Calculations on CaCl6Cs2Ni [P-6m2, hexagonal] with r2SCAN yield a net magnetization of 0.00 Bohr magnetons per atom.